Calculated properties

## gaseous SnH3(vinyl), name: trihydrido(vinyl)tin
ωB97X-D3(BJ) results
Sn-H distance (center to ligand): 1.703 Å
Sn-C distance (center to ligand): 2.117 Å
smallest C-Sn-H angle: 107 degrees
largest C-Sn-H angle: 111 degrees
smallest H-Sn-H angle: 108 degrees
largest H-Sn-H angle: 110 degrees

## gaseous SnHMe3
PBE0-D3(BJ) results
Sn-H distance (centre to ligand): 1.722 Å
Sn-C distance (centre to ligand): 2.146 Å
intrinsic atomic orbital charge on the central Sn: 1.03 e
Bader charge on the central Sn: 1.55 e